{"formula": "Sc2W2C3", "sg": "C2/m", "case": "(001) surface, 15.5 Å film", "xc": "PBEsol", "surface energy per unit area [J/m^2]": 2.43}
{"formula": "ZrAu₃NaTe₄", "sg": "#215", "case": "neutral Au antisite on the Na site (AuNa), 36-atom supercell, referenced to the pure elements", "xc": "r2SCAN", "defect formation enthalpy ΔH_f [eV]": 2.27}
{"formula": "NiSrSi", "sg": "#129", "case": "neutral Sr vacancy defect (VSr), 24 atoms per supercell", "xc": "r2SCAN", "avg. 1NN radial relaxation around the defect (+ outward, − inward) [angstrom]": -0.005, "max. displacement of host atoms [angstrom]": 0.030}
{"formula": "AlCu₂CaS₄", "sg": "#121", "case": "Ga atom occupying an Al lattice site (GaAl), 1 out of 4", "xc": "HSE06", "remark": "doubtful: it includes the strain energy of another functional's geometry", "substitution energy [eV]": 1.03}